Computed values

crystal; space group; case; method; energy relative to the unstrained structure [meV per atom]; uniaxial normal stress (compression negative) [GPa]
MgCdHg₂Se₄; I4̄2m; +1.6% uniaxial strain along [100], other dimensions held; PET-OMAD-S+D3(BJ) (machine-learned potential); 1.388; 1.013
YNbO₄; P2/c; +2.4% uniaxial strain along [100]; SOGGA; 4.883; 5.684